the reaction CH4* → CH3* + H* on Ir(211) precovered with 8.2 CH3 per nm², 1.09 nm² cell by RPBE//rev-vdW-DF2 (remark: not checked against measurements) => reaction energy relative to isolated adsorbed species, without coadsorbate interactions 1.62 eV
reaction Zr(CH3CH(CH2)CH3)CpCl2* + H* → ZrCpCl2* + CH3CH(CH3)CH3* on Al-terminated D023-ZrAl3(110) by r2SCAN+rVV10//rev-vdW-DF2 (remark: this method puts whole depositions too far uphill) => reaction energy relative to isolated adsorbed species, without coadsorbate interactions -0.99 eV